Simulation summary

With DD-RSH-CAM, we obtain for hafnium on the silicon site (Hf<sub>Si</sub>) in α-quartz SiO<sub>2</sub> (remark: a charge may not be stable) a zero-phonon line (ZPL) for electron capture at q = +1 of 8.95 eV, a relaxation energy E<sub>rel</sub> (electron capture, initial charge +1) of 4.21 eV, an average phonon energy ⟨ħω⟩ for electron trapping at a defect of charge +1 of 53 meV, a classical activation energy for non-radiative electron capture by a centre of charge +1 of 1.33 eV, a photoluminescence peak energy for radiative recombination of a conduction-band electron with the defect in charge state +1 of 4.74 eV and a full width at half maximum of the emission band at room temperature for electron capture at charge +1 of 1.27 eV.
Calculations on AlMe2Cl adsorbed on TiN(111), with a full layer of O in the places of the next N, and H on one O in three (coverage 1.08 per nm², intact) with vdW-DF2 (remark: not checked against measurements; an idealized termination; counts from the monomer, though the vapour can be largely dimers) yield an E<sub>slab</sub>+ads − E<sub>slab</sub> − E<sub>ads</sub>,free of -1.49 eV.
With rev-vdW-DF2//r2SCAN+rVV10, we obtain for the reaction O(surface) + 2 HF(g) → 2 F(surface) + H2O(g) on restructured fluorinated (-111)-oriented monoclinic ZrO<sub>2</sub> surface with F, after exchanging 4.5 × 10¹⁴ O atoms/cm² for 2 F apiece (1.33 nm² cell) (remark: not checked against measurements; a rebuilt layer, which a real surface needn't reach) a mean reaction energy between zero coverage and this coverage of -1.11 eV and an interval-averaged reaction energy (coverage from 3.0/nm² to the current coverage) of -1.08 eV.
With ωB97X-D3(BJ), we obtain for gaseous TaCl3Br⁺ (singlet, cation of: bromotrichlorotantalum) an E<sub>ZPE</sub> of 0.145 eV, a min. harmonic vib. freq. of 102 cm^-1 and a maximum harmonic wavenumber ν̃_max of 480 cm^-1.
Calculations on the reaction Si-O + HBr → Si-Br + H-O of one molecule with one Si-O bond in amorphous organosilicate dielectric (SiCOH) with a CH<sub>2</sub> bridge fraction of 0.25 (model composition Si<sub>32</sub>C<sub>16</sub>O<sub>48</sub>H<sub>32</sub>) (at one 1.63 Å bond picked for a low transition state, with the attacked Si bonded to 3 O and 1 C, and the leaving O to 2 Si at an angle of 130° to the bond) with r2SCAN+rVV10 (remark: the glass is a bond-switching model) yield a zero-point contribution to the precursor-state energy (referenced to the gas-phase molecule and pristine glass) of 0.04 eV.
With rev-vdW-DF2, we obtain for the reaction Al(C2H5)Br* → Al(C2H5)* + Br* on Al-terminated γ-TiAl(110) (remark: this method missed its lab check) an E<sub>a</sub> from the adsorbed reactant of 0.09 eV.
With B3LYP-D4/C-PCM, we obtain for the first intermediate in the cleavage of the Ge–O bond of the GeO<sub>2</sub> cluster model Ge(OH)<sub>2</sub>F-OGe(OH)<sub>3</sub> by H<sub>3</sub>PO<sub>4</sub> in aqueous solution (3 further explicit waters, etchant at 1 mol/L, associative path; at this point: adduct) a distance between the central Ge and the leaving O of 1.793 Å.
Calculations on Be on Ti's site in C54 TiSi2 (Fddd) with DFT-PBEsol (remark: not checked against measurements) yield an algebraically smallest eigenvalue of P<sub>ij</sub>, the elastic dipole tensor (positive if the crystal expands) of -5.8 eV, a P<sub>2</sub>, elastic dipole tensor eigenvalue with P<sub>1</sub> ≤ P<sub>2</sub> ≤ P<sub>3</sub> (positive for expansion) of -0.9 eV and a highest principal component of the elastic dipole tensor, P<sub>max</sub> (positive for expansion of the host) of -0.9 eV.